First-principles data

Calculations on AlCrP2O2N4 [P-1] with r²SCAN yield a ρ_calc of 4.18 g cm⁻³, an energy relative to competing phases of 8 meV/atom and a cohesive energy of 5.24 eV per atom.